At the DFT-PBE level, SrH4As2O8 [P-1] (remark: doubtful) shows a hole effective mass mh* harmonically averaged over directions of 8.117 m_e.

According to DFT (r2SCAN), beta-Si3N4 has a hole effective mass mh* harmonically averaged over directions of 0.997 m_e.